First-principles data

Co substituting for Al at the Σ3 (112)[1-10] symmetric tilt grain boundary in CsCl-type RhAl, one solute atom per 0.87 nm² by PBEsol (remark: not checked against measurements) -> Rice-Wang embrittlement energy per solute atom, signed negative for embrittlers and positive for cohesion enhancers, solute at its lowest-energy site on either fracture surface 0.40 eV
Si substituting for Ir at the Σ3 (111)[1-10] symmetric tilt grain boundary in CsCl-type IrAl, one solute atom per 0.62 nm² by RPBE (remark: not checked against measurements; the fracture surfaces are metastable) -> Rice-Wang change in work of separation per solute atom, solute left in its as-cleaved position (negative if embrittling) -1.19 eV
C substituting for Si at the metastable form of the coincidence interface of Si-terminated NiSi2(111) with N-terminated TiN(111), areal solute density 1/0.88 nm⁻², commensurate 7:12 surface cells, θ = 10.9°, ε(TiN) = -2.8%, -2.8% by RPBE (remark: the same calculation in r2SCAN missed its lab check; an idealized interface, with no sites tried inside the TiN; the clean interface may be only metastable; the conductor would break within itself first; the fracture surfaces are metastable) -> Δ(2γ_int) per solute atom in the Rice-Wang model, solute on the TiN fracture surface (negative = embrittling) -1.26 eV
Sn substituting for W at the (211) twin boundary in C11b WSi₂, solute coverage of one atom per 0.85 nm² by RPBE (remark: not checked against measurements) -> Rice-Wang embrittlement energy per solute atom, signed negative for embrittlers and positive for cohesion enhancers, solute at its lowest-energy site on either fracture surface -3.46 eV
chlorine at the [11̄0] tilt Σ3 (112) symmetric coincidence-site-lattice grain boundary in BCC W, solute coverage of one atom per 0.74 nm² by RPBE (remark: only its sign in r2SCAN was checked against measurements) -> Rice-Wang change in work of separation per solute atom, solute left in its as-cleaved position (negative if embrittling) -5.65 eV
Ru at the Ir(111)/Ti(0001) coincidence interface, one impurity atom per 1.02 nm², near-coincidence match of 16:13 surface cells, in-plane rotation 13.9°, misfit accommodated by straining the titanium 2.7% and 2.7% by PBEsol (remark: the same calculation in r2SCAN missed its lab check; an idealized interface, with no sites tried inside the Ti; the interface's composition is only metastable; a lower structure may exist; the conductor would break within itself first) -> free-surface minus interface segregation energy per solute atom (Rice-Wang, negative = embrittling), with the solute on the Ir fracture surface -0.12 eV
Zr segregant at the coincidence interface between Rh(111) and β-Si₃N₄(0001), areal solute density 1/1.56 nm⁻², commensurate 25:3 surface cells, θ = 30°, ε(Si₃N₄) = 2%, 2% by PBEsol (remark: the same calculation in r2SCAN missed its lab check; an idealized interface, with no sites tried inside the Si3N4; the fracture surfaces are metastable) -> free-surface minus interface segregation energy per solute atom (Rice-Wang, negative = embrittling), with the solute on the Rh fracture surface 0.86 eV
Si substituting for Ir at the IrAl(110)/Ta-terminated WC-type TaN(0001) coincidence interface, areal solute density 1/1.14 nm⁻², commensurate 9:16 surface cells, θ = 5.9°, ε(TaN) = -0.4%, -4.2% by r2SCAN (remark: this method missed its lab check; an idealized interface, with no sites tried inside the TaN; the host has moments that may be an artifact; the conductor would break within itself first) -> Δ(2γ_int) per solute atom in the Rice-Wang model, solute on the TaN fracture surface (negative = embrittling) -1.01 eV, change in ideal work of separation per unit area on solute segregation, solute remaining on the TaN surface -0.14 J/m^2
IrAl(110)/SiO₂(0001) coincidence interface (α-quartz, O-terminated), Ti on Al site, areal solute density 1/1.27 nm⁻², commensurate 10:6 surface cells, θ = 0°, ε(SiO₂) = 1.4%, -0.6% by PBEsol (remark: the same calculation in r2SCAN missed its lab check; an idealized interface, with no sites tried inside the SiO2; the partner has distorted; the conductor would break within itself first; the fracture surfaces are metastable; the bare oxygen-rich face may have a lower form) -> Δ(2γ_int) per solute atom in the Rice-Wang model, solute on the IrAl fracture surface (negative = embrittling) 0.51 eV
substitutional Al on an Mo site at the coincidence interface between tetragonal MoSi₂(110) and Ti(0001), one impurity atom per 0.71 nm², near-coincidence match of 4:9 surface cells, in-plane rotation 0.1°, misfit accommodated by straining the titanium 2.8% and 2.5% by RPBE (remark: the same calculation in r2SCAN missed its lab check; an idealized interface, with no sites tried inside the Ti; the conductor would break within itself first) -> Δ(2γ_int) per solute atom in the Rice-Wang model, solute on the MoSi₂ fracture surface (negative = embrittling) -0.64 eV
Cl substituting for Ni at the coincidence interface of Si-terminated NiSi2(111) with O-terminated α-quartz SiO2(0001), areal solute density 1/0.88 nm⁻², commensurate 7:4 surface cells, θ = 19.1°, ε(SiO₂) = 2.4%, 2.4% by RPBE (remark: the same calculation in r2SCAN missed its lab check; an idealized interface, with no sites tried inside the SiO2; the partner has distorted; a lower, rearranged form isn't counted; the conductor would break within itself first; the bare oxygen-rich face may have a lower form) -> Δ(2γ_int) per solute atom in the Rice-Wang model, solute on the NiSi₂ fracture surface (negative = embrittling) -1.42 eV
Mn substituting for Co at the coincidence interface of Si-terminated CoSi2(111) with Si-terminated 3C-SiC(111), one solute atom per 1.10 nm², matched at 9:13 surface cells, rotated by 13.9°, SiC strained by 1.5% and 1.5% by r2SCAN (remark: this method missed its lab check; an idealized interface, with no sites tried inside the SiC) -> Δ(2γ_int) per solute atom in the Rice-Wang model, solute on the CoSi₂ fracture surface (negative = embrittling) -0.14 eV, change in ideal work of separation per unit area on solute segregation, solute remaining on the CoSi₂ surface -0.02 J/m^2
Fe at the coincidence interface of Mo(110) with β-Si3N4(0001), one solute atom per 1.05 nm², matched at 15:2 surface cells, rotated by 19.5°, Si3N4 strained by 3.6% and 1.5% by RPBE (remark: the same calculation in r2SCAN missed its lab check; an idealized interface, with no sites tried inside the Si3N4; the fracture surfaces are metastable) -> free-surface minus interface segregation energy per solute atom (Rice-Wang, negative = embrittling), with the solute on the Mo fracture surface 0.54 eV
Al substituting for Si at the coincidence interface of Si-terminated CoSi2(111) with N-terminated WC-type TaN(0001), one solute atom per 0.86 nm², matched at 7:12 surface cells, rotated by 10.9°, TaN strained by -2.2% and -2.2% by r2SCAN (remark: this method missed its lab check; an idealized interface, with no sites tried inside the TaN; a lower structure may exist; the clean interface may be only metastable; the conductor would break within itself first; the fracture surfaces are metastable) -> Δ(2γ_int) per solute atom in the Rice-Wang model, solute on the TaN fracture surface (negative = embrittling) -0.26 eV, change in ideal work of separation per unit area on solute segregation, solute remaining on the TaN surface -0.05 J/m^2
substitutional W on a Ti site at the C54 TiSi₂(001)/Ta-terminated WC-type TaN(0001) coincidence interface, one solute atom per 1.38 nm², matched at 7:19 surface cells, rotated by 4.2°, TaN strained by -1.2% and -1.8%, with a the shortest axis and c the longest by r2SCAN (remark: this method missed its lab check; an idealized interface, with no sites tried inside the TaN; the host has moments that may be an artifact; the conductor would break within itself first) -> Δ(2γ_int) per solute atom in the Rice-Wang model, solute on the TiSi₂ fracture surface (negative = embrittling) 0.22 eV, change in ideal work of separation per unit area on solute segregation, solute remaining on the TiSi₂ surface 0.03 J/m^2
substitutional Mo (for Al) at the NiAl/wurtzite-AlN (110)/(0001̄) coincidence interface, AlN N-terminated, areal solute density 1/0.93 nm⁻², commensurate 8:11 surface cells, θ = 12.4°, ε(AlN) = 3.7%, -2.7% by r2SCAN (remark: this method missed its lab check; an idealized interface, with no sites tried inside the AlN; the conductor would break within itself first) -> Δ(2γ_int) per solute atom in the Rice-Wang model, solute on the NiAl fracture surface (negative = embrittling) -0.08 eV, change in ideal work of separation per unit area on solute segregation, solute remaining on the NiAl surface -0.01 J/m^2